Simulation summary

We ran r2SCAN on Nb6PtPb in F4132 and found that its modulus of rigidity is 68 GPa and its Young's modulus is 181 GPa.
When Cu2ZnNiO4 in P4_122 is calculated with r2SCAN+U, the modulus of rigidity is 71 GPa and the Young's modulus is 186 GPa.
When La3TiN4F in I4/mcm is calculated with r2SCAN, the modulus of rigidity is 60 GPa and the Young's modulus is 156 GPa.
We ran r2SCAN+U on SrBiFeTiO6 in R3 and found that its modulus of rigidity is 66 GPa and its Young's modulus is 167 GPa.